Formula  Case  Theory  Remark  EB(O 1s) (adsorbate-free surface E_vac = 0, calibrated to one experimental line) [eV]  Binding energy offset of the oxygen 1s photoemission peak from the substrate's own peak [eV]  O 1s CLS in the initial-state approximation, relative to the substrate peak [eV]  Screening component of the substrate-referenced oxygen 1s binding-energy shift [eV]
ZrO₂(1̄11) (monoclinic, clean surface)  O atom (bonded to H and C, and to Zr of the surface; donating an H bond to O) of intact adsorbed CF3COOH, adsorbed at an areal density of 0.75/nm²  r²SCAN ΔSCF on r²SCAN+rVV10 geometries  its lab check passed, but had no case like this; at best metastable, as a reacted form is lower; a bond of the surface opens  537.93  2.78  1.50  1.28